Computed values

Crystal & Case & Method & Remark & Result \\
\hline
tetragonal (P42/nmc) Hf$_{0.5}$Zr$_{0.5}$O$_{2}$:Al with Al at a cation-site fraction of 12.5% and compensating V_O at an O-site fraction of 3.12% & cell and ions relaxed to zero stress, single Hf$_{14}$Zr$_{14}$Al$_{4}$O$_{62}$ SQS cell & hybrid DFT (HSE06) & not checked against measurements; the tetragonal cell is distorted, and is tetragonal only on average & calculated bandgap (counting any defect levels) 5.54 eV \\
reaction Ru(PhEt)(chd)* → Ru(cyclo[CH2CHCHCHCHCH])(PhEt)* + H* on Ru(0001) precovered with 3.8 NH per nm² & 1.59 nm² cell, PhEt: ethylbenzene, chd: 1,3-cyclohexadiene & harmonic transition-state theory on rev-vdW-DF2 & this method missed its lab check on clean surfaces' barriers; may be too fast, as any rise to the separated fragments isn't counted & log10(k$_{f}$/s⁻¹) at 200 °C 2.8; log10(k$_{f}$/s⁻¹) at 300 °C 4.6; log10(k$_{f}$/s⁻¹) at 400 °C 5.8 \\
amorphous InGaZnO4 (cooled at 270 K/ps) & O atom (bonded to 1 In, 2 Ga and 1 Zn; 3.58 Å from the defect) at an O vacancy (charge 0; the missing O was bonded to 1 In, 2 Ga and 1 Zn; nearest metals Ga at 1.5 Å, Zn at 1.7 Å, Ga at 2.4 Å, In at 2.5 Å and In at 3.5 Å) & DFT (r2SCAN) & not checked against measurements; a learned potential made the glass; with the core hole its sign may differ & initial-state ΔBE(O 1s) vs. the O mean in the defect-free film 0.27 eV; ΔE$_{B}$(O 1s, initial state) with respect to the same site in the defect-free cell -0.06 eV \\
gaseous Ru(CO)3(CNMe) & name: tricarbonyl(methyl isocyanide)ruthenium & binary-encounter-Bethe (BEB) theory on Hartree-Fock orbitals with an ωB97M-V threshold & not checked against measurements; Hartree-Fock's electronic state may differ from DFT's & peak electron-impact TICS 19.4 Å²; electron energy at which the ionization cross section peaks 86 eV \\
the gas-phase dissociative electron attachment e⁻ + SiH2(CF3) → SiH(CF3) + H⁻ & - & PBE0-D3(BJ)//ωB97X-D3(BJ) & not checked against measurements & 0 K thermochemical threshold energy 2.34 eV \\
free-standing 1T-ZrS$_{2}$ monolayer with Mn at the Zr site & - & dielectric-dependent range-separated hybrid r2SCAN & - & largest stable q (signed) 2 e; lowest stable charge state -2 e \\
(11$\bar{2}$0)-cut slab of B4 (wurtzite, P63mc) AlN with 8 cationic layers and vacuum on both sides & without adsorbed species & r2SCAN+rVV10 & not checked against measurements & interlayer spacing between cation layers 1 and 2 (numbered from the surface, averaged over both faces) 1.318 Å; interlayer spacing between cation layers 2 and 3 (numbered from the surface, averaged over both faces) 1.611 Å; interlayer spacing between cation layers 3 and 4 (numbered from the surface, averaged over both faces) 1.534 Å; interlayer spacing between cation layers 4 and 5 (numbered from the surface, averaged over both faces) 1.561 Å \\
gas-phase reaction Ti(NEt2)(OMe)3 → Ti(NEt2)(OMe)2 + OMe & - & a collision-limit estimate on CCSD(T)//PBE0-D3(BJ) & not checked against measurements & upper bound on log10(k∞/s⁻¹) at 200 °C -26.3; upper bound on log10(k∞/s⁻¹) at 300 °C -18.3; upper bound on log10(k∞/s⁻¹) at 400 °C -12.7 \\
CH$_{2}$NH$_{2}$* → CH$_{2}$* + NH$_{2}$* on Rh(111) & - & optB88-vdW//rev-vdW-DF2 & not checked against measurements & ΔE$_{rxn}$ (species adsorbed separately) 0.16 eV \\
amorphous SiCN:H with a hydrogen content of 39 at.% (simulation cell Si$_{36}$N$_{22}$C$_{28}$H$_{54}$) & reaction Si-H + HF → Si-F + H2 of one molecule with one Si-H bond, local environment of one 1.5 Å bond selected for an energetically low transition state: target Si linked to 1 H, 2 N and 1 C, outgoing H to 1 Si & r2SCAN+rVV10 & the glass is a bond-switching model & change in zero-point energy on forming the prereaction complex from the gas-phase molecule and the empty glass 0.06 eV; ZPE correction to the reaction energy (relative to the free gas and the empty glass, by-product removed to the gas phase) -0.14 eV \\
amorphous Al2O3 with 7.2 OH per nm² & MoO2Cl2 adsorbed on a full inhibitor layer of aniline (bound by aniline + OH* → C6H6N* + H2O; 4.5 per nm²), less one molecule per cell,, 1.11 nm² cell & rev-vdW-DF2//r2SCAN+rVV10 & not checked against measurements; one patch of a glass that a learned potential made; the slab has a lower form & ΔE$_{ads}$ for the molecularly adsorbed state (negative = stable) -0.40 eV \\
gas-phase reaction Ti(tBu)(NMe2)3 → TiH(NMe2)3 + Me2C=CH2 & - & PBE0-D3(BJ) & not checked against measurements & enthalpy of activation at 298 K (one step) 150.9 kJ mol⁻¹; S$_{TS}$ − S$_{reactants}$ at 298 K and 1 bar, single step -4 J/(mol K) \\